Calculated properties

methyl-terminated amorphous SiO₂ with residual OH (2.8 Si-CH₃ and 1.4 OH per nm²), a model of SiOCH, reaction OH* + PhCOOH → C7H5O2* + H2O (PhCOOH = benzoic acid), 1.45 nm² supercell by r2SCAN+rVV10 (remark: one patch of a glass that a learned potential made; the slab may have a lower form) -> Bader charge of the reacting Si atom at the transition state 3.35 e, Bader charge of the reacting H atom at the transition state 0.63 e
β-Si3N4(0001) with 6.0 Cl and 6.0 NH per nm², etch step (*N)2(*NH)SiCl + HF(g) + HF(g) → (*N)2(*NH)SiF + HCl(g) + HF(g) (HF replacing Cl, with a second HF as the proton's relay), 1.50 nm² cell by r2SCAN+rVV10 (remark: charges from the smooth valence density) -> Bader charge of the reacting Si atom at the transition state 3.04 e, Bader charge of the reacting Cl atom at the transition state -0.68 e